When the scandium gallium oxide ScGaO3 [No. 12] is calculated with r2SCAN+rVV10, the computed least direct gap is 4.18 eV.